MgTlO6I [P312]; r2SCAN meta-GGA; electron band mass: 0.23 m₀